Simulation summary

Compound & Case & Method & Remark & Result \\
\hline
a-In–Ga–Zn–O with cation ratio In:Ga:Zn = 1:3:6 & Ga atom (bonded to 4 O at 1.82 to 1.90 Å), defect-free, quenched sample 7 & LAK on r2SCAN geometries & such values missed their lab check; a learned potential made the glass & quadrupole coupling C_Q of ⁷¹Ga 18.2 MHz \\
amorphous gallium zinc oxide with an atomic Ga:Zn ratio of 2:1 & Ga atom (bonded to 5 O; to 4 O without the defect; 2.43 Å from the defect) at interstitial H (charge -1; as a hydroxyl; nearest metals Ga at 2.4 Å, Ga at 2.4 Å, Ga at 2.7 Å, Zn at 2.8 Å and Ga at 3.1 Å) & HSE06 on r2SCAN geometries & such values missed their lab check; a learned potential made the glass; metals trap two of the electrons; includes a lasting rearrangement of the glass & quadrupole coupling C_Q of ⁷¹Ga -11.9 MHz \\
amorphous gallium zinc oxide with an atomic Ga:Zn ratio of 1:1 & Ga atom (bonded to 4 O; 3.85 Å from the defect) (the higher in coupling of 2 such) at an O vacancy holding two H (charge +2; as one H on metal and a hydroxyl; the missing O was bonded to 2 Ga and 1 Zn; nearest metals Zn at 1.7 Å, Ga at 1.8 Å, Ga at 3.0 Å, Ga at 3.1 Å and Ga at 3.6 Å) & LAK on r2SCAN geometries & such values missed their lab check; a learned potential made the glass; includes a lasting rearrangement of the glass & quadrupole coupling C_Q of ⁷¹Ga 10.7 MHz \\
amorphous In-Ga oxide (In:Ga = 1:2) & Ga atom (bonded to 4 O; 3.97 Å from the defect) at an O vacancy (charge 0; the missing O was bonded to 2 In and 1 Ga; nearest metals Ga at 1.6 Å, In at 1.7 Å, In at 2.7 Å, In at 2.9 Å and Ga at 3.4 Å) & r2SCAN & such values missed their lab check; a learned potential made the glass & quadrupole coupling C_Q of ⁷¹Ga 13.2 MHz; field-gradient asymmetry η 0.37 \\
amorphous In-Ga-Zn oxide (In:Ga:Zn = 3:2:1) & Ga atom (neighbours O at 1.82, 1.84, 1.88 and 1.88 Å; nearest metal In at 3.26 Å; 2.66 Å from the defect) at interstitial H (charge +1; as a hydroxyl; nearest metals Ga at 2.3 Å, Zn at 2.5 Å, Ga at 2.7 Å, In at 2.7 Å and Ga at 3.0 Å) & HSE06 on r2SCAN geometries & such values missed their lab check; a learned potential made the glass & quadrupole coupling C_Q of ⁷¹Ga 16.4 MHz; field-gradient asymmetry η 0.63 \\
a-In–Ga–Zn–O with cation ratio In:Ga:Zn = 2:3:1 & Ga atom (bonded to 4 O at 1.81 to 1.89 Å), defect-free, quenched sample 5 & r2SCAN with semicore states & such values missed their lab check; a learned potential made the glass; the sign means little, as η is near 1 & quadrupole coupling C_Q of ⁷¹Ga 22.9 MHz \\
amorphous In-Ga-Zn oxide (In:Ga:Zn = 1:4:1) & Ga atom (bonded to 4 O at 1.82 to 1.86 Å) (the higher in coupling of 2 such), defect-free, quenched sample 7 & r2SCAN with semicore states & such values missed their lab check; a learned potential made the glass & quadrupole coupling C_Q of ⁷¹Ga 9.7 MHz \\
amorphous gallium zinc oxide with an atomic Ga:Zn ratio of 5:1 & Ga atom (bonded to 4 O; to 5 O without the defect; 1.93 Å from the defect) at an O vacancy (charge +2; the missing O was bonded to 3 Ga; nearest metals Ga at 1.8 Å, Ga at 1.9 Å, Ga at 2.6 Å, Ga at 3.2 Å and Ga at 3.3 Å) & HSE06 on r2SCAN geometries & such values missed their lab check; a learned potential made the glass; includes a lasting rearrangement of the glass & quadrupole coupling C_Q of ⁷¹Ga 18.1 MHz \\
amorphous In-Ga oxide (In:Ga = 1:5) & Ga atom (neighbours O at 1.83, 1.84, 1.99 and 2.26 Å; H at 1.57 Å; nearest metal In at 3.05 Å; 1.57 Å from the defect) at interstitial H (charge -1; as H on metal; nearest metals Ga at 1.6 Å, In at 2.1 Å, Ga at 3.0 Å, Ga at 3.0 Å and Ga at 3.3 Å) & r2SCAN & such values missed their lab check; a learned potential made the glass; usually not the lowest form at this charge; the sign means little, as η is near 1 & quadrupole coupling C_Q of ⁷¹Ga -24.7 MHz; field-gradient asymmetry η 0.93 \\
amorphous indium gallium oxide with an atomic In:Ga ratio of 3:1 & Ga atom (bonded to 4 O; 2.79 Å from the defect) at interstitial H (charge -1; as H on metal; nearest metals In at 1.8 Å, In at 1.9 Å, Ga at 2.8 Å, In at 3.1 Å and In at 3.4 Å) & HSE06 on r2SCAN geometries & such values missed their lab check; a learned potential made the glass; usually not the lowest form at this charge & quadrupole coupling C_Q of ⁷¹Ga 19.6 MHz \\
amorphous In-Ga-Zn oxide (In:Ga:Zn = 1:3:2) & Ga atom (bonded to 5 O; 3.68 Å from the defect) at an O vacancy with one H 3.9 Å away (charge -1; as H on metal; the missing O was bonded to 1 Ga and 3 Zn; the metals nearest to the vacant site are Ga at 1.6 Å, Zn at 1.6 Å, Ga at 2.0 Å, Ga at 3.2 Å and Ga at 3.3 Å) & HSE06 on r2SCAN geometries & such values missed their lab check; a learned potential made the glass; it may ionize in a larger cell; metals trap two of the electrons, and in HSE06 such forms are almost never as stable as charge +1 & quadrupole coupling C_Q of ⁷¹Ga 36.9 MHz \\
Ga$_2$O$_3$ (amorphous) & Ga atom (with a share of the trapped electrons; neighbours O at 1.88, 1.96 and 2.01 Å; nearest metal Ga at 2.50 Å; 3.27 Å from the defect) at interstitial H (charge -1; as a hydroxyl; nearest metals Ga at 2.4 Å, Ga at 2.4 Å, Ga at 2.5 Å, Ga at 3.0 Å and Ga at 3.2 Å) & r2SCAN & such values missed their lab check; a learned potential made the glass; metals trap two of the electrons; the sign means little, as η is near 1 & quadrupole coupling C_Q of ⁷¹Ga -24.3 MHz; field-gradient asymmetry η 0.95 \\